Q: What does a mean-field microkinetic model on optB88-vdW//rev-vdW-DF2 (worse than guessing on published processes) give for Ir-on-Ir(211) thermal ALD with a CpIr(CH2=CHCH=CH2) half-cycle followed by the H2O half-cycle (doses: 10 Pa for 2 s then 100 Pa for 10 s, with 5 s purges) (remark: this model missed its lab check; every site acts as a step edge in the model; the precursor already loosens a ligand as it lands; the model has no sink for the precursor's carbon, so any that stays limits growth; self-limited growth)?
A: The net Ir growth per cycle (300 °C) is 16 atoms/nm² and the net Ir growth per cycle (400 °C) is 7.7 atoms/nm².

Q: What does a mean-field microkinetic model on RPBE//rev-vdW-DF2 (worse than guessing on published processes) give for thermal ALD of IrSi on Si-terminated IrSi(011) (axes b < a < c) from Ir(EtCp)(cod), then SiH4 (doses: 10 Pa for 2 s then 100 Pa for 10 s, with 5 s purges, cod: 1,5-cyclooctadiene) (remark: this model missed its lab check; growth from the precursor alone may be false; the model has no sink for the precursor's carbon, so any that stays limits growth; no growth of IrSi; that may be false, as this functional puts deposition too far uphill; not yet steady)?
A: The net Ir growth per cycle (100 °C) is 0.00 atoms/nm² and the net Si growth per cycle (100 °C) is 0.012 atoms/nm².